HSE06 predicts that B on Si's site next to interstitial K in alpha-quartz SiO2 (P3221) (charge +1, spin 1/2, about C1 symmetry, nucleus: K with 7 O at 2.44 to 2.93 Å, part of the defect, 2.44 Å from the atom with the most spin) (remark: the isotropic part lacks core polarization) has a ³⁹K isotropic hyperfine coupling constant A_iso of -1.59 MHz and an anisotropic ³⁹K hyperfine constant b (A∥ = a + 2b) of 0.10 MHz.